Calculated properties

At the level of a mean-field microkinetic model on optB88-vdW//rev-vdW-DF2 (worse than guessing on published processes), thermal ALD of RuAl on Al-terminated RuAl(100) from Ru(C6H6)(chd), then Al(CH3CH(CH2)CH3)3 (doses: 10 Pa for 2 s then 100 Pa for 10 s, with 5 s purges, chd: 1,3-cyclohexadiene) (remark: this model missed its lab check; growth from the precursor alone may be false; the model has no sink for the precursor's carbon, so any that stays limits growth; the cycles deposit an excess of the co-reactant's metal, with solid AlH3 (which is unstable to its elements at 300 °C, and so stands for an impure film) favoured; the co-reactant alone keeps depositing its own metal) shows a net Al GPC at 100 °C of 3.2 atoms/nm².
At the r2SCAN with half a core hole level, an O atom (neighbours Ga at 1.95 Å (which has 5 O), In at 2.14 Å (5 O), In at 2.16 Å (6 O), In at 2.20 Å (6 O)) in non-crystalline In–Ga–Zn oxide with [In]:[Ga]:[Zn] = 4:1:1 (non-defective cell, melt-quench realization 5, spectrum broadened by 1 eV, photon energies calibrated using the experimental ZnO peak) (remark: not checked against measurements; a learned potential made the glass) shows a peak absorption cross section at the oxygen K edge (1st peak out of 3) of 1.04 Mb, an O K-edge XAS peak cross-section (peak 2 of 3) of 1.09 Mb and an O K-edge absorption cross section at the 3rd of 3 peaks of 1.01 Mb.
According to r2SCAN+rVV10, polar orthorhombic (Pca21) HfO2 with Sc on 12.5% of the cation sites and compensating vacancies on 3.12% of the O sites ((001) film at -2% biaxial strain, one quasi-random Hf28Sc4O62 cell, uniform polarization reversal with the polar and spacer layers swapping roles) has a mean anion displacement relative to the cations of 0.504 angstrom and a path-averaged Z* per anion of -2.02 e.
At the HSE06 on r2SCAN geometries level, a Ga atom (with a share of the trapped electrons; neighbours O at 1.87, 1.88 and 1.94 Å; nearest metal Zn at 2.44 Å; 1.55 Å from the defect) at an O vacancy (charge 0; the missing O was bonded to 1 Ga and 3 Zn; nearest metals Ga at 1.5 Å, Zn at 1.6 Å, Zn at 2.7 Å, Zn at 2.8 Å and Zn at 3.1 Å) in amorphous Ga-Zn-O with Ga:Zn = 1:5 (remark: such values missed their lab check; a learned potential made the glass) shows a C_Q(⁷¹Ga) of -18.3 MHz and an asymmetry ηQ of the quadrupole coupling tensor of 0.77.
At the PBE0-D3(BJ) on r2SCAN+rVV10 geometries level, one He atom in glassy Ta₃N₅ (at one cell's bottleneck, in a ring of 4 Ta and 4 N atoms, centred 1.66 Å from the nearest atom of the undisturbed glass, closest contact He to N 1.94 Å) (remark: not checked against measurements; a learned potential made the glass) shows an energy barrier for permeation from the gas phase to the highest saddle point on the most favourable path through the glass of 1.90 eV.
At the HSE06 on r2SCAN geometries level, an O atom (bonded to 3 Ga; 2.99 Å from the defect) at interstitial H (charge +1; as a hydroxyl; nearest metals Ga at 2.3 Å, In at 2.7 Å, Ga at 3.1 Å, In at 3.3 Å and Ga at 3.3 Å) in amorphous In-Ga-O with In:Ga = 1:2 (remark: such values missed their lab check; a learned potential made the glass) shows a NQCC C_Q for ¹⁷O of 5.89 MHz.
According to r2SCAN+rVV10, the band of the O-H stretch of OH bonded to Si (one mode per cell) at the reacting site before the step O-H* + SiMe3(NMe2) → O-SiMe3* + HNMe2 on (101) surface of low cristobalite (SiO₂) carrying 2.4 Me3SiO and 2.4 OH groups per nm² (cell covering 1.6 square nanometres) (remark: one of several forms of this termination) has a d_avg of the bonds involved in the stretching mode of 0.963 angstrom and an axial component of the bond's Cartesian interatomic force constant of 49.6 eV/Å².
At the PBEsol on r2SCAN geometries level, interstitial gold diffusion in ZrC (zirconium carbide) in Fm-3m (remark: not checked against measurements) shows a migration energy for three-dimensional diffusion of 3.07 eV, a highest saddle-point energy along the Au diffusion path relative to bulk Au of 9.87 eV, an energy of the true interstitial relative to the lowest-energy configuration, in which it occupies a host site of 2.49 eV and an interstitial migration energy Em along a path that never takes a substitutional site of 0.57 eV.